Simulation summary

When an O vacancy with added H and F near the interface of amorphous Al2O3 on β-Ga2O3(-201) (at a depth of 1.1 Å in amorphous Al2O3 from interface 1) is calculated with DFT (r2SCAN) (remark: one site in one model; its depth differs with its charge; not checked against measurements), the binding energy (positive if bound) relative to a free H atom and a free F atom (Fermi level at the CBM of β-Ga2O3) is 8.89 eV.